LiNbO3-type magnesium titanium trioxide (R3c) / MGGAC / theoretical smallest direct gap: 4.378 eV; vs experimental value: MgTiO3 (R-3): band gap 3.7 eV (298 K)